Simulation summary

F$_6$IrSc (R$\bar{3}$) was studied in DFT (r2SCAN), where its quadrupole coupling size (Ir) equals 14.3 MHz and its highest NQR line (Ir) equals 7.15 MHz.
Within DFT (r2SCAN), L10 IrTi is found to have a quadrupole coupling size (Ir) of 161 MHz and a highest NQR line (Ir) of 80.3 MHz.
Within DFT (r2SCAN), GaIrMn$_2$ (P4/mmm) is found to have a quadrupole coupling size (Ir) of 476 MHz and a highest NQR line (Ir) of 238 MHz.
MoNi8Ir2 (P-1) was studied in DFT (r2SCAN), where its quadrupole coupling size (Ir) equals 107 MHz and its highest NQR line (Ir) equals 55.8 MHz.
Al$_5$Ir$_2$Sr (Immm) was studied in DFT (r2SCAN), where its quadrupole coupling size (Ir) equals 79.4 MHz and its highest NQR line (Ir) equals 42.5 MHz.
AuMgZn (P6$_3$/mmc) was studied in DFT (r2SCAN), where its quadrupole coupling size (Au) equals 264 MHz and its highest NQR line (Au) equals 132 MHz.
Within DFT (r2SCAN), AuGaSnZr (Pmmm) is found to have a quadrupole coupling size (Au) of 206 MHz and a highest NQR line (Au) of 103 MHz.
Within DFT (r2SCAN), MgIr2O6 (P42/mnm) is found to have a quadrupole coupling size (Ir) of 374 MHz and a highest NQR line (Ir) of 211 MHz.
Within DFT (r2SCAN), MnAuGa (P-6m2) is found to have a quadrupole coupling size (Au) of 197 MHz and a highest NQR line (Au) of 98.3 MHz.
Within DFT (r2SCAN), Au$_2$In$_4$Sr (Cmmm) is found to have a quadrupole coupling size (Au) of 267 MHz and a highest NQR line (Au) of 133 MHz.
Within DFT (r2SCAN), Ba$_3$Ga$_4$Ir$_4$ (I$\bar{4}$3m) is found to have a quadrupole coupling size (Ir) of 327 MHz and a highest NQR line (Ir) of 163 MHz.
Within DFT (r2SCAN), Au$_2$Ge$_2$Th (I4/mmm) is found to have a quadrupole coupling size (Au) of 171 MHz and a highest NQR line (Au) of 85.5 MHz.